First-principles data

According to LDA, a 2D form of Bi₂Te₃ (biaxially strained in plane by +2%) has a calculated Eg of 0.67 eV.

At the PBE level, SnHfO₄ (space group #65) (lattice fixed to that of SnGeO₄) shows a calculated Eg of 3.09 eV.

At the PBE level, SnGeSiN₄ (space group #8) shows a calculated Eg of 1.16 eV.

At the LDA level, Pb2HgH6 (space group I4/mmm) shows a calculated Eg of 0.00 eV.

According to r2SCAN, InGaAlSb₃ (space group #156) ((0001) plane strained biaxially by +1%) has a calculated Eg of 0.00 eV.

At the r2SCAN level, alpha-quartz SiO₂ (space group #154) shows a calculated Eg of 6.59 eV. Experiment gives it a band gap of 8.9 eV (hexagonal, direct).

According to LDA, Nb₂AlCN₂ (space group #107) has a calculated Eg of 0.00 eV.

At the GW (G0W0@PBEsol) level, ordered Ga₀.₅Al₀.₅N (space group #156) shows a calculated Eg of 4.32 eV.

At the optB88-vdW+U level, Rb₂MnF₆ (space group #225) ((111) plane strained biaxially by +1.6%) shows a calculated Eg of 3.66 eV.

At the GW (G0W0@PBEsol) level, Ga₂AlP₃ (space group #119) (uniaxially strained by +1% along [100]) shows a calculated Eg of 2.09 eV.

At the LDA level, Ca2BiCl (space group P3m1) shows a calculated Eg of 0.84 eV.

At the PBEsol level, CrMoC₂ (space group #123) (lattice fixed to that of CrTaC₂) shows a calculated Eg of 0.00 eV.

According to r2SCAN, CsGaO₂ (space group #227) (under 5 GPa) has a calculated Eg of 4.21 eV.

At the rSCAN level, Al3B5C (space group Amm2) (on the lattice of Mg3B5C) shows a calculated Eg of 0.00 eV.

According to PBEsol, B1 RbBr ((001) plane strained biaxially by +1%) has a calculated Eg of 4.17 eV. When unstrained RbBr (rock salt, Fm-3m) is measured, the band gap is 7.2 eV (mostly low-temperature values).

According to r2SCAN, ZnSnO₃ (space group #13) (-3% (001) biaxial strain, out-of-plane dimension fixed) (remark: doubtful: the gap is so narrow that the bands may be crossed or inverted) has a calculated Eg of 0.14 eV. In experiments on ZnSnO3 (phase not stated), the band gap is 3.5 eV (1e+20 carriers per cm³).

According to r2SCAN0, KBr (space group #221) has a calculated Eg of 6.50 eV. Experimentally, KBr (rock salt, Fm-3m) has a band gap of 7.4 eV (mostly low-temperature values).

According to HSE06, wurtzite ZnS (space group #186) (wurtzite starting geometry) has a calculated Eg of 3.30 eV. In the lab, it shows a band gap of 3.91 eV (2H, 2 K, gap at Gamma).

At the PBEsol level, ordered PbS₀.₅Te₀.₅ (space group #12) (+3% uniaxial deformation along [001], cell otherwise fixed) shows a calculated Eg of 0.40 eV.

According to PBEsol, PdPtSbAs (space group #156) has a calculated Eg of 0.00 eV.

According to PBEsol, Ba2LiInO4 (space group P4/mmm) has a calculated Eg of 1.17 eV.

According to PBE, corundum-type Mg4Ta2O9 (space group P-3c1) has a calculated Eg of 4.28 eV.

At the PBE+D3(BJ) level, ordered GaSe₀.₅S₀.₅ (space group #187) shows a calculated Eg of 1.07 eV.

According to HSE06@PBE, TaO₂F (space group #131) has a calculated Eg of 3.87 eV. As measured, TaO2F (Pm-3m) has an optical gap of 4.1 eV (powder, diffuse reflectance).